Calculated properties

formula, system, functional, remark, binding energy to the surface (negative if bound) [eV]
"SiI4 adsorbate on a bare silicon (100) substrate, p(2×2) buckled-dimer surface", "molecular adsorption, coverage 0.85 nm⁻²", RPBE-D3//r2SCAN+rVV10, "the same calculation in r2SCAN+rVV10 missed its lab check; at best metastable, as a reacted form is lower in r2SCAN+rVV10", -0.79
"NbCl5/hydroxylated m-HfO2(-111), OH density 2.3 nm⁻² terminal and 2.3 nm⁻² bridging", "molecular adsorption, coverage 0.76 nm⁻²", HSE06-D3//r2SCAN+rVV10, not checked against measurements; a bond of the surface opens, -3.22